DFT results

| Crystal | Space group | Case | Method | Remark | Result |
|---|---|---|---|---|---|
| HfTa5C6 | P-3m1 | neutral carbon vacancy (site 2 of 3), 48-site supercell, all Δμ = 0 relative to the elemental phases | r2SCAN | doubtful | formation energy E_f 0.66 eV |
| NbS2 | P-6m2 | P substituting for S (site 3 of 4), 1 in 24 | optPBE-vdW | - | mean density of states in a window of roughly ±0.4 eV centred on E_F 0.729 states/eV per atom |
| HfGaAl (001) surface | P4/nmm | 20.9 Å thick | r2SCAN | - | E_vac − E_F 4.16 eV |
| Nb5Se4 | I4/m | - | PBEsol | - | E_form -0.78 eV per atom |
| Nb8Au (110) surface | I4/mmm | 13.7 Å thick | LDA | - | mean density of states in a window of roughly ±0.2 eV centred on E_F 1.163 states/eV per atom |
| CdHg2S3 (100) surface | Cmc2_1 | 18.6 Å thick | MS1 | - | ionization potential (IP) 5.17 eV |
| Sc6GaN7 | C2/m | C substituting for N (site 4 of 4), 1 in 21 | rev-vdW-DF2 | doubtful: it includes the strain energy of another functional's geometry | energy of substitution 4.19 eV |
| CsAlTe2 | C2/c | - | r2SCAN | - | lattice parameter a 8.323 Å; unit-cell parameter b 13.48 Å; unit cell dimension c 6.570 Å; mass per unit volume 4.086 g/cm³; mean nearest-neighbor separation 2.976 Å; β angle of the conventional unit cell 113.7 deg |
| BaPd2Ga | R-3m | - | r2SCAN+SOC | - | volume per atom 23.6 A^3/atom |
| Pt2Sn3 | P6_3/mmc | scandium on the platinum site, Sc doping level: 8.33% | r2SCAN | - | lattice parameter a 4.392 Å; unit cell dimension c 13.21 Å; mean distance between the dopant and its 8 nearest neighbours 2.924 Å; change in cell volume per atom 2.126 % |
| La2PtSn2 | C2/m | - | PBEsol | - | volume per atom 26.5 A^3/atom |
| Sc3ZrGe2C2 | P3m1 | magnesium on the scandium site (site 1 of 3), 1 out of 12 | SOGGA11 | - | mean density of states in a window of roughly ±0.4 eV centred on E_F 0.300 states/eV per atom |